Q: What does r²SCAN give for Sn7Si (P3m1) (+1.5% biaxial strain in the (0001) plane)?
A: The strain normal to the (0001) plane is -0.627 %.

Q: What does PBE give for Ba1 Ni10 Zr1 (P6/mmm) (under biaxial strain of -2% in the (0001) plane)?
A: The strain normal to the (0001) plane is 1.449 %.

Q: What does PBE give for trigonal Te (P3121) (-1% biaxial strain in the (0001) plane)?
A: The strain normal to the (0001) plane is 0.614 %.

Task: estimate the PBEsol result for Cd2 S2 Se1 Zn1 (P3m1) (under biaxial strain of +0.75% in the (0001) plane).
Answer: strain normal to the (0001) plane -0.585 %

Task: estimate the LDA result for Au1 Ga1 Te2 (P3m1) (under biaxial strain of +2% in the (0001) plane).
Answer: strain normal to the (0001) plane -1.538 %

Task: estimate the PBE+D3(BJ) result for ordered MoS$_{0.5}$SeTe$_{0.5}$ (P3m1) (under biaxial strain of +1.5% in the (0001) plane).
Answer: strain normal to the (0001) plane -0.589 %

Task: estimate the PBEsol result for Ag5 As1 (R32) (under biaxial strain of -1.6% in the (0001) plane).
Answer: strain normal to the (0001) plane 1.748 %

Q: What does LDA give for Ni2 Si1 Te1 Y2 (R3m) (under biaxial strain of -2% in the (0001) plane)?
A: The strain normal to the (0001) plane is 2.387 %.

Q: What does PBE+D3(BJ) give for ordered W$_{0.5}$Mo$_{0.5}$S$_{2}$ (P$\bar{6}$m2) (under biaxial strain of +2% in the (0001) plane)?
A: The strain normal to the (0001) plane is -0.649 %.

Task: estimate the PBE+D3(BJ) result for 1T-hafnium diselenide (under biaxial strain of -1.5% in the (0001) plane).
Answer: strain normal to the (0001) plane 0.546 %

Task: estimate the PBE+D3(BJ) result for Nb3 S4 Se4 V1 (P$\bar{3}$m1) (under biaxial strain of -1% in the (0001) plane).
Answer: strain normal to the (0001) plane 0.549 %

Task: estimate the PBE result for ordered Na$_{0.5}$Li$_{0.5}$S (P6$_{3}$/mmc) (under biaxial strain of +0.75% in the (0001) plane).
Answer: strain normal to the (0001) plane -0.337 %

Task: estimate the rev-vdW-DF2 result for CrVSe2Te2 (P-6m2) (-3% biaxial strain in the (0001) plane).
Answer: strain normal to the (0001) plane 2.494 %

Q: What does PBEsol give for LuRuB (P-62m) (-1% biaxial strain in the (0001) plane)?
A: The strain normal to the (0001) plane is 1.074 %.

Q: What does PBEsol give for ordered In$_{0.2}$Ga$_{0.8}$As$_{0.2}$Sb$_{0.8}$ (R3m) (under biaxial strain of +2% in the (0001) plane)?
A: The strain normal to the (0001) plane is -1.074 %.

Task: estimate the r²SCAN+D3(BJ) result for Hf2ZrSe4Te2 (P3m1) (+2% biaxial strain in the (0001) plane).
Answer: strain normal to the (0001) plane -1.012 %

Q: What does PBE give for Ti3Co3Si2Ge (P-6) (+1% biaxial strain in the (0001) plane)?
A: The strain normal to the (0001) plane is -1.055 %.

Q: What does PBE+D3(BJ) give for Ga3B3N5As (P3m1) (-2.4% biaxial strain in the (0001) plane)?
A: The strain normal to the (0001) plane is 0.157 %.

Q: What does rev-vdW-DF2 give for 2H-MoTe2 (P63/mmc) (+1.5% biaxial strain in the (0001) plane)?
A: The strain normal to the (0001) plane is -0.796 %.

Q: What does PBEsol give for ordered W$_{0.5}$Mo$_{0.5}$Co$_{3}$ (P$\bar{6}$m2) (under biaxial strain of +1% in the (0001) plane)?
A: The strain normal to the (0001) plane is -0.595 %.

Q: What does rev-vdW-DF2 give for ordered W$_{0.5}$Mo$_{0.5}$Se$_{0.75}$Te$_{1.25}$ (P3m1) (under biaxial strain of +1.6% in the (0001) plane)?
A: The strain normal to the (0001) plane is -0.757 %.

Task: estimate the PBEsol result for ScInGa2O6 (P3m1) (+1% biaxial strain in the (0001) plane).
Answer: strain normal to the (0001) plane -0.773 %

Task: estimate the r²SCAN result for Mg1 P4 Rh6 (P$\bar{6}$m2) (under biaxial strain of -1% in the (0001) plane).
Answer: strain normal to the (0001) plane 1.209 %

Q: What does PBEsol give for Ni3 Pt1 Si4 (R3) (under biaxial strain of -1.5% in the (0001) plane)?
A: The strain normal to the (0001) plane is 2.057 %.

Q: What does PBE+D3(BJ) give for β-indium monoselenide (under biaxial strain of +0.8% in the (0001) plane)?
A: The strain normal to the (0001) plane is -0.543 %.

Q: What does PBEsol give for SnSi4C5 (P3m1) (-0.75% biaxial strain in the (0001) plane)?
A: The strain normal to the (0001) plane is 0.194 %.

Task: estimate the r²SCAN result for Cr1 Na1 Se2 (R$\bar{3}$m) (under biaxial strain of +1% in the (0001) plane).
Answer: strain normal to the (0001) plane -0.695 %

Q: What does PBE+D3(BJ) give for γ-GaSe (R3m) (+0.75% biaxial strain in the (0001) plane)?
A: The strain normal to the (0001) plane is -0.503 %.

Q: What does PBE give for Al2 Ca1 Si2 (P$\bar{3}$m1) (under biaxial strain of +2% in the (0001) plane)?
A: The strain normal to the (0001) plane is -1.197 %.

Q: What does PBE give for ordered Hg$_{0.25}$Zn$_{0.75}$Se$_{0.5}$Te$_{0.5}$ (P3m1) (under biaxial strain of +3% in the (0001) plane)?
A: The strain normal to the (0001) plane is -1.819 %.

Task: estimate the PBEsol result for C1 Ge1 Si2 (P3m1) (under biaxial strain of +1% in the (0001) plane).
Answer: strain normal to the (0001) plane -0.374 %

Task: estimate the rev-vdW-DF2 result for ordered W$_{0.5}$Mo$_{0.5}$Se$_{2}$ (P$\bar{6}$m2) (under biaxial strain of +1% in the (0001) plane).
Answer: strain normal to the (0001) plane -0.481 %